DFT results

We ran DFT (r2SCAN) on HgZnS2 [Pna21] (+2% biaxial strain in the (001) plane, other dimensions held) (remark: without LO-TO splitting) and found that its highest zone-center phonon frequency is 307 cm⁻¹.